First-principles data

According to r2SCAN meta-GGA, the La$_{5}$Si$_{3}$O$_{13}$(10$\bar{1}$1) surface (No. 176) (a half-occupied layer of O termination above La, O, a half-occupied layer of O and LaSiO, from the bulk band edges) has a conduction band minimum below the vacuum level of 2.68 eV. According to r2SCAN meta-GGA, the Al$_{2}$CaAs$_{2}$O$_{7}$(10$\bar{1}$1) surface (No. 155) (a half-occupied layer of Ca termination above O, from the bulk band edges) has a conduction band minimum below the vacuum level of 1.14 eV. According to HSE06 hybrid DFT, the Bi$_{2}$NdO$_{4}$Cl(001) surface (No. 123) (a half-occupied layer of Cl termination above Bi, from the bulk band edges) (remark: 4f levels left out) has a conduction band minimum below the vacuum level of 5.24 eV. At the r2SCAN+rVV10 level, the Cu$_{2}$CsBr$_{3}$(010) surface (No. 63) (a half-occupied layer of Cu termination above 2 Br, from the bulk band edges) shows a conduction band minimum below the vacuum level of 3.27 eV.